DFT results

Within harmonic transition-state theory on r2SCAN+rVV10//rev-vdW-DF2, the reaction HfHCpN* → HfHN* + (Cp)* on Hf/N-terminated HfN(100) (remark: the same calculation in rev-vdW-DF2 missed its lab check on barriers; DFT didn't follow the whole path) is found to have a log10(k_f/s⁻¹) at 200 °C of -3.8, a log10(k_f/s⁻¹) at 300 °C of -0.8, a log10(k_f/s⁻¹) at 400 °C of 1.2 and a log₁₀(k_−1/s⁻¹), reverse step, per site with θ = 1 for each reacting adsorbate, T = 300 °C of 5.7.